CdRuTe4 (P2/m, #10), (100) slab / r²SCAN / E_vac − EF 5.21 eV
AlC3Ho3 (Pmma, #51), (102) slab / r²SCAN+D4 / E_vac − EF 2.77 eV
Hf2Zr6N (P-3m1), (11-21) surface / r²SCAN / E_vac − EF 3.43 eV
LaPd5 (P6/mmm, #191), (21-30) slab / r²SCAN / E_vac − EF 3.90 eV
tetragonal Si3Ta5, (321) slab / r²SCAN / E_vac − EF 4.27 eV
NaAu4Cd2 (I4/mmm), (112) surface / r²SCAN / E_vac − EF 4.23 eV
B4Ir5Y2 (Fmmm, #69), (010) slab / GGA-PBEsol / E_vac − EF 3.61 eV
Ca2GdO3 (Immm, #71), (103) slab / r²SCAN+rVV10 / E_vac − EF 3.44 eV
Ag4Ba3Cd4 (Immm, #71), (121) slab / r²SCAN / E_vac − EF 2.89 eV
CuPb3Zr5 (P63/mcm, #193), (0001) slab / r²SCAN / E_vac − EF 3.47 eV
Ta3W2 (I4/mmm), (110) surface / r²SCAN / E_vac − EF 4.84 eV
Bi2SbSe (R-3m, #166), (0001) slab / r²SCAN+rVV10 / E_vac − EF 4.65 eV
N2SiZr4 (Cmcm, #63), (130) slab / r²SCAN / E_vac − EF 3.54 eV
Ge3Hf3Ti2 (P63/mcm, #193), (10-12) slab / r²SCAN / E_vac − EF 4.03 eV
AlB8NbSc2 (P6/mmm, #191), (0001) slab / r²SCAN / E_vac − EF 4.54 eV
IrAl2 (Pnma), (112) surface / r²SCAN / E_vac − EF 4.34 eV
Al2LaMg4 (Cmmm, #65), (151) slab / r²SCAN / E_vac − EF 3.78 eV
GaHf4P (P4/mcc, #124), (102) slab / r²SCAN+rVV10 / E_vac − EF 3.67 eV
NiOsSb4 (P2/m, #10), (101) slab / r²SCAN+rVV10 / E_vac − EF 4.52 eV
Pd2Pt3 (I4/mmm, #139), (102) slab / r²SCAN / E_vac − EF 5.13 eV
AlIr2Y2 (Immm, #71), (001) slab / LDA / E_vac − EF 2.85 eV
Ga2Zr (I41/amd, #141), (001) slab / r²SCAN+rVV10 / E_vac − EF 3.98 eV
FeTe2V (P-3m1, #164), (01-11) slab / r²SCAN / E_vac − EF 4.59 eV
Pd13Te2 (P-1, #2), (-211) slab / r²SCAN / E_vac − EF 4.96 eV
B4Ta2V (Immm, #71), (015) slab / r²SCAN / E_vac − EF 4.76 eV
InLu2 (P63/mmc, #194), (21-30) slab / r²SCAN+rVV10 / E_vac − EF 3.64 eV
B2MoNi (Pnma, #62), (101) slab, NSP calculation / r²SCAN / E_vac − EF 4.58 eV
Cd2NiRh3 (R-3m, #166), (12-32) slab, NSP calculation / r²SCAN / E_vac − EF 4.50 eV
Hf3Ru4Ta (P4/mmm, #123), (111) slab / r²SCAN / E_vac − EF 3.99 eV
OScSn (P4/nmm, #129), (102) slab / GGA-PBEsol / E_vac − EF 4.01 eV
Ge2Ni3Sr (P63/mmc, #194), (10-12) slab, NSP calculation / r²SCAN / E_vac − EF 3.80 eV
HgLa3O (Imma, #74), (110) slab / r²SCAN+rVV10 / E_vac − EF 3.22 eV